wurtzite-structure AlN containing 25 at.% zinc and 25 at.% silicon relative to total cations, zero external stress, random alloy modelled by one Al24Zn12Si12N48 SQS, no domain walls by r²SCAN (remark: not checked against measurements) -> stiffness tensor element c11 374 GPa, stiffness tensor element c12 133 GPa, stiffness tensor element c13 105 GPa, stiffness tensor element c33 395 GPa, stiffness tensor element c44 107 GPa
Cu2O(100) with a bridging OH density of 5.6 nm⁻², as a model of the native oxide on Cu, MoCl5 adsorbed, at a gas pressure of 10 Pa, in a 1.43 nm² simulation cell by transition-state theory on HSE06-D3(BJ)//r²SCAN+rVV10 (remark: not checked against measurements; an electron probably moves on adsorption; includes a rearrangement of the surface; its electronic state is in doubt) -> lg θeq for molecular adsorption at 250 °C, with no reactions considered 0.0
orthorhombic Hf0.5Zr0.5O2 between TiN(111) electrodes with 5.6 more O per nm², O vacancy (3.8 Å into the orthorhombic Hf0.5Zr0.5O2 from the electrode's outer plane that the polarization points away from; nearest its centre are Zr at 1.9 Å, Hf at 2.0 Å and Zr at 2.1 Å) in a stack by PBEsol on r²SCAN geometries (remark: atoms' shifts narrowly missed their lab check; one small model of the interface; the oxide has a head-to-head domain wall) -> defect-induced Zr 3d core-level binding-energy shift without final-state effects, for an individual atom 3.7 Å from the defect centre 0.00 eV, defect-induced O 1s core-level binding-energy shift without final-state effects, for an individual atom 3.7 Å from the defect centre -0.01 eV
bare α-Al2O3(0001), reaction Al* + CH3SH(g) → Al(SCH3)* + H* (on O) at a top Al atom (originally bonded to 3 O), 1.37 nm² cell by r²SCAN+rVV10 (remark: not checked against measurements) -> reaction energy of the ligand uptake step -1.55 eV
F* on GaAs(110) (1 OH per top-layer Ga, 1 H per top-layer As), areal density of adsorbates: 0.74 nm⁻² by RPBE-D3//r²SCAN+rVV10 (remark: not checked against measurements; a self-trapped state could be lower; the gap nearly closes, so it's sensitive to the cell and method; the surface is metastable, as it has a lower form; at best metastable, as a reacted form is lower in r2SCAN+rVV10; a bond of the surface opens) -> adsorption energy, defined as E(adsorbate/surface) − E(surface) − E(free adsorbate) -3.13 eV, adsorption energy per half F2 molecule consumed, free F2 as reference -2.15 eV
non-crystalline Ga-Zn oxide of metal composition Ga:Zn = 5:1, Ga atom (neighbours O at 1.87, 1.89, 1.92, 2.05 and 2.18 Å; nearest metal Zn at 3.08 Å; 2.62 Å from the defect) at interstitial H (charge +1; as a hydroxyl; nearest metals Ga at 2.4 Å, Zn at 2.4 Å, Ga at 2.6 Å, Ga at 3.1 Å and Ga at 3.2 Å) by LAK ΔSCF on r²SCAN geometries (remark: not checked against measurements; a learned potential made the glass; without the cell's charged background, about 0.2 eV higher per unit of positive charge) -> Ga 2p binding energy relative to the average for gallium in the defect-free film 0.52 eV
methylated amorphous SiO2 with 2.8 Si-CH3/nm² and 1.4 OH/nm² (model of SiOCH), reaction O-H* + SiH3(NiPr2) → O-SiH3* + HNiPr2 (SiH3(NiPr2) = (diisopropylamino)silane), 1.45 nm² periodic slab model by HSE06-D3(BJ)//r²SCAN+rVV10 (remark: not checked against measurements; one patch of a glass that a learned potential made; the slab may have a lower form) -> ΔEr for forming the adsorbed products from the non-interacting reactants -1.32 eV, energy of the separated products relative to the separated reactants -0.86 eV, desorption energy of the gaseous by-product 0.46 eV
monoclinic hafnium dioxide (No. 14), substitutional nitrogen on the oxygen site, 4e site, 3 Hf + 1 O neighbors, mean distance 2.19 Å by DD-RSH-CAM (remark: a further charge may be stable; this method missed its lab check) -> minimum stable charge state -1 e
ceria (cerium(IV) oxide), interstitial sodium atom by r²SCAN (remark: this charge state isn't settled) -> shortest Na–O separation, defect charge 0 2.35 Å
Mo (110), bare, reaction Hf(OtBu)4 → Hf(OtBu)3* + OtBu* (Hf(OtBu)4 = tetrakis(tert-butoxo)hafnium), at a gas pressure of 10 Pa, in a 1.54 nm² simulation cell by transition-state theory on optB88-vdW//r²SCAN+rVV10 (remark: r2SCAN+rVV10 missed its lab check on sticking probabilities) -> Arrhenius activation energy at 250 °C, relative to the adsorbed state 0.40 eV, log k (base 10, k in s⁻¹) for the surface reaction from the adsorbed state at 250 °C 9.7, decadic logarithm of the reverse reaction rate constant, k in s⁻¹, at 250 °C 2.7, log10 of the reaction probability per surface collision at 250 °C 0.0
electron-impact ion-pair formation from gas-phase GaFCl2 giving GaCl2⁺ and F⁻ by PBE0-D3(BJ)//ωB97X-D3(BJ) (remark: not checked against measurements) -> reaction threshold energy from thermochemistry at 0 K 9.95 eV
the gas-phase reaction Se(CF3)2 → Se(CF3) + CF3 by a collision-limit estimate on PBE0-D3(BJ) (remark: not checked against measurements) -> log10 of the upper-bound first-order rate constant (s⁻¹) in the high-pressure limit at 200 °C -8.3, log10 of the upper-bound first-order rate constant (s⁻¹) in the high-pressure limit at 300 °C -3.5, log10 of the upper-bound first-order rate constant (s⁻¹) in the high-pressure limit at 400 °C -0.1